First-principles data

- tetragonal CoRh₇ [I4/mmm, tetragonal]: r2SCAN meta-GGA near-Fermi-level density of states (DOS, window half-width ≈ 0.4 eV) 1.211 states/eV per atom, Voigt–Reuss–Hill shear modulus 154.6 GPa, modulus of elasticity (Hill average) 388.4 GPa, largest atomic spin magnetic moment 2.253 μ_B, ν_VRH 0.256, polycrystalline longitudinal sound velocity 6.270 km s⁻¹
- orthorhombic Ag₅Co₆Nb [Cmmm, orthorhombic]: HSE06 hybrid DFT near-Fermi-level density of states (DOS, window half-width ≈ 0.4 eV) 0.356 states/eV per atom, spin polarization P close to the Fermi level -8.70 %, largest atomic spin magnetic moment 2.049 μ_B
- monoclinic Si₅Te₆ [C2/m, monoclinic]: WC near-Fermi-level density of states (DOS, window half-width ≈ 0.4 eV) 0.410 states/eV per atom
- orthorhombic Nb₁₅V [Cmmm, orthorhombic], strained +4.5% in shear between [001] and [100]: r2SCAN meta-GGA near-Fermi-level density of states (DOS, window half-width ≈ 0.4 eV) 1.367 states/eV per atom, shearing stress 0.798 GPa
- triclinic PbSe₃Tl₂ [P1̄, triclinic], keeping the Tl₂GeSe₃ lattice: DFT (PBEsol) near-Fermi-level density of states (DOS, window half-width ≈ 0.4 eV) 0.273 states/eV per atom
- trigonal Hf₃S₅Te₃Zr [P3m1, trigonal], ε_biax = +2.4% in the (0001) plane, all other strains zero: rev-vdW-DF2 near-Fermi-level density of states (DOS, window half-width ≈ 0.4 eV) 0.280 states/eV per atom, E(ε) − E(0) 10.98 meV atom⁻¹, average in-plane stress (σ_xx + σ_yy)/2 (tensile > 0) 2.916 GPa
- monoclinic MoPt₄Si₆W [Pm, monoclinic]: HSE06 hybrid DFT near-Fermi-level density of states (DOS, window half-width ≈ 0.4 eV) 0.149 states/eV per atom
- Y6As2Sb3Bi [C2/m], -0.5% biaxial strain in the (001) plane: DFT (PBEsol) near-Fermi-level density of states (DOS, window half-width ≈ 0.4 eV) 0.167 states/eV per atom, E(ε) − E(0) 0.554 meV atom⁻¹, average in-plane stress (σ_xx + σ_yy)/2 (tensile > 0) -0.610 GPa
- trigonal MoPd₂Ti₃ [P3̄m1, trigonal], P = 16 GPa: DFT-LDA near-Fermi-level density of states (DOS, window half-width ≈ 0.4 eV) 0.962 states/eV per atom
- monoclinic Au₈Cu₂Mn [C2/m, monoclinic], (100)-plane biaxial strain: +0.75%: HSEsol near-Fermi-level density of states (DOS, window half-width ≈ 0.4 eV) 0.243 states/eV per atom, spin polarization P close to the Fermi level -1.78 %, largest atomic spin magnetic moment 4.479 μ_B
- hexagonal ordered VSe₁.₅Te₀.₅ [P6̄m2, hexagonal]: rev-vdW-DF2 near-Fermi-level density of states (DOS, window half-width ≈ 0.4 eV) 0.584 states/eV per atom, spin polarization P close to the Fermi level -23.56 %, largest atomic spin magnetic moment 0.874 μ_B
- NbW3SSe7 [P3m1]: v2-sregTM near-Fermi-level density of states (DOS, window half-width ≈ 0.4 eV) 0.228 states/eV per atom
- monoclinic Cu₂GeSe₃ [Cm, monoclinic]: HSE12 near-Fermi-level density of states (DOS, window half-width ≈ 0.4 eV) 0.189 states/eV per atom
- trigonal SSe₆Sn₄Te [P3m1, trigonal], uniaxial [112̄0] strain of +4.5%: rVV10 near-Fermi-level density of states (DOS, window half-width ≈ 0.4 eV) 0.292 states/eV per atom, E(ε) − E(0) 9.881 meV atom⁻¹, tension-positive uniaxial stress 2.403 GPa
- La4FeCuCo2Ge8 [Cm], at 7.5 GPa: DFT (PBEsol) near-Fermi-level density of states (DOS, window half-width ≈ 0.4 eV) 0.555 states/eV per atom
- hexagonal B₄CrFe [P6/mmm, hexagonal]: HSEsol (remark: doubtful: it relaxed to a cell whose proportions differ from the given one's by over 8%) near-Fermi-level density of states (DOS, window half-width ≈ 0.4 eV) 0.194 states/eV per atom, spin polarization P close to the Fermi level -9.44 %, largest atomic spin magnetic moment 3.399 μ_B
- Rh21PdPt2 [Immm]: r2SCAN meta-GGA near-Fermi-level density of states (DOS, window half-width ≈ 0.4 eV) 1.431 states/eV per atom
- orthorhombic Fe₃PtZr₈ [C222, orthorhombic]: DFT-LDA near-Fermi-level density of states (DOS, window half-width ≈ 0.4 eV) 1.108 states/eV per atom
- Sr3Ag2Zn2P4 [P-3m1], +2.4% biaxial strain in the (10-10) plane, other dimensions held: r2SCAN meta-GGA near-Fermi-level density of states (DOS, window half-width ≈ 0.4 eV) 0.058 states/eV per atom, E(ε) − E(0) 10.88 meV atom⁻¹, average in-plane stress (σ_xx + σ_yy)/2 (tensile > 0) 3.218 GPa
- orthorhombic CoNiSc₆ [Pmmm, orthorhombic]: r2SCAN meta-GGA near-Fermi-level density of states (DOS, window half-width ≈ 0.4 eV) 0.822 states/eV per atom, spin polarization P close to the Fermi level 35.04 %, largest atomic spin magnetic moment 1.285 μ_B
- tetragonal Fe₂Ni₉Pt [P4/mmm, tetragonal]: v2-sregTM near-Fermi-level density of states (DOS, window half-width ≈ 0.4 eV) 0.926 states/eV per atom, spin polarization P close to the Fermi level -56.86 %, largest atomic spin magnetic moment 2.910 μ_B
- monoclinic ordered Ta₀.₅Nb₀.₅C [Pm, monoclinic]: optB88-vdW near-Fermi-level density of states (DOS, window half-width ≈ 0.4 eV) 0.343 states/eV per atom
- orthorhombic Al₆Ni₅Pt [Cmmm, orthorhombic]: DFT (PBEsol) near-Fermi-level density of states (DOS, window half-width ≈ 0.4 eV) 0.429 states/eV per atom
- rhombohedral Au₉Bi₂In₃Sb [R3, rhombohedral]: MN15-L near-Fermi-level density of states (DOS, window half-width ≈ 0.4 eV) 0.324 states/eV per atom